{"formula": "Sr2CeNpS6", "sg": "P21/c", "xc": "r²SCAN+rVV10", "mean Bader atomic volume of strontium [Å3]": 19.3, "mean Bader atomic volume of cerium [Å3]": 18.2, "mean Bader atomic volume of neptunium [Å3]": 18.8, "mean Bader atomic volume of sulfur [Å3]": 31.1}
{"formula": "K2NpSbSe4", "sg": "P2/m", "xc": "r²SCAN+rVV10", "volume [Å3/atom]": 29.6}
{"formula": "CoTcO4Br", "sg": "P-1", "xc": "r²SCAN+U+rVV10 shifted to the HSE06 gap", "index of refraction at 589 nm along a principal axis tilted 18° from a": 2.43, "index of refraction at 589 nm for light polarized 37° from the c-axis": 2.61, "refractive index n for 589 nm light polarised nearly perpendicular to (010)": 2.65}
{"formula": "PdPtTe4", "sg": "P2/m", "xc": "HSE06 hybrid DFT", "theoretical energy band gap [eV]": 0.00}
{"formula": "AgCu2NiCl6", "sg": "R-3", "xc": "r²SCAN+U", "minimum Cu–Cl interatomic distance [Å]": 2.21, "minimum Ni–Cl interatomic distance [Å]": 2.42, "minimum Ag–Cl interatomic distance [Å]": 2.73}
{"formula": "AcBiOS2", "sg": "P4/nmm", "xc": "r²SCAN shifted to the HSE06 gap", "theoretical absorption onset relative to the band gap [eV]": 0.00, "direct-transition absorption onset at α = 10 × 10⁴ cm⁻¹ [eV]": 1.81, "direct contribution to the absorption coefficient at 589 nm [per μm]": 32, "ideal solar cell efficiency for a 0.5 μm thick absorber with direct absorption only [%]": 33.3}
{"formula": "BiCmO3", "sg": "C2/m", "xc": "r2SCAN meta-GGA", "minimum Bi–O interatomic distance [Å]": 2.18, "shortest Cm–O bond length [Å]": 2.38}
{"formula": "Zr2NiAl5", "sg": "Pbam", "xc": "r2SCAN meta-GGA", "bulk modulus [GPa]": 121}
{"formula": "Cs3ReH8", "sg": "I-42m", "xc": "r2SCAN meta-GGA", "rhenium electric field gradient (Vzz) [×10²¹ V/m²]": 14.7, "electric field gradient asymmetry η at the rhenium nucleus": 0.00, "Re quadrupolar coupling constant CQ (absolute value) [MHz]": 688, "frequency of the uppermost Re NQR line [MHz]": 206}
{"formula": "KHoBeF6", "sg": "P21/m", "xc": "r²SCAN shifted to the HSE06 gap", "remark": "4f levels left out", "direct-transition absorption onset at α = 1 × 10⁴ cm⁻¹ [eV]": 10.10, "theoretical absorption onset relative to the band gap [eV]": 0.24, "direct-transition absorption onset at α = 10 × 10⁴ cm⁻¹ [eV]": 10.87, "direct contribution to the absorption coefficient at 589 nm [per μm]": 0.00, "ideal solar cell efficiency for a 0.5 μm thick absorber with direct absorption only [%]": 0.0}
{"formula": "Ba7B4Se13", "sg": "C2/c", "xc": "r²SCAN+rVV10", "electron band mass [m_0]": 2.70}
{"formula": "Ti2GeSi3", "sg": "Pmmn", "xc": "r2SCAN meta-GGA", "minimum Ge–Si interatomic distance [Å]": 2.46, "nearest-neighbour spacing d(Si–Si) [Å]": 2.52, "minimum Ti–Si interatomic distance [Å]": 2.59, "minimum Ti–Ge interatomic distance [Å]": 2.61}